r2SCAN+rVV10 run on (11-28)-oriented ordered In0.5Al1.5Te3 surface (P3_2) finished: γ_surf = 0.53 J m-2
DFT (r2SCAN) run on Fe5SiB2 (I4/mcm), (001) surface finished: γ_surf = 2.30 J m-2
DFT (r2SCAN) run on (101)-oriented K2CdSnO4 surface (I-4) (remark: perhaps lowered by a distortion) finished: γ_surf = 0.59 J m-2
DFT (r2SCAN) run on (011)-oriented HfZrC surface (Imma) finished: γ_surf = 2.39 J m-2
DFT (r2SCAN) run on (102)-oriented BaYGe surface (Pnma) finished: γ_surf = 0.59 J m-2
DFT (r2SCAN) run on (10-11)-oriented wurtzite CuI surface (P6_3mc) (remark: may be polar) finished: γ_surf = 0.17 J m-2
DFT (r2SCAN) run on (100)-oriented Na2CaCl4 surface (Pbam) finished: γ_surf = 0.26 J m-2
r2SCAN+rVV10 run on (01-12)-oriented Cd(OH)F surface (R3m) (remark: may be polar) finished: γ_surf = 0.70 J m-2
DFT (r2SCAN) run on (311)-oriented Ce2ZrO6 surface (C2/c) finished: γ_surf = 0.96 J m-2
r2SCAN+rVV10 run on PtMo12S24 (P3m1), (0001) surface finished: γ_surf = 0.19 J m-2
DFT (r2SCAN) run on (20-21)-oriented ω-Hf surface finished: γ_surf = 2.03 J m-2
r2SCAN+rVV10 run on (112)-oriented KCuSnTe2 surface (Pnma) (remark: perhaps lowered by a distortion) finished: γ_surf = 0.29 J m-2
r2SCAN+rVV10 run on (012)-oriented MgCoGa4 surface (Pmma), non-spin-polarized finished: γ_surf = 1.22 J m-2
r2SCAN+U+rVV10 run on Na2Cu(SO4)2 (P-1), (001) surface finished: γ_surf = 0.23 J m-2
DFT (r2SCAN) run on BaLaCuThS5 (Fmmm), (111) surface finished: γ_surf = 0.61 J m-2
r2SCAN+rVV10 run on (0001)-oriented MgGa2Se4 surface (R-3m) finished: γ_surf = 0.12 J m-2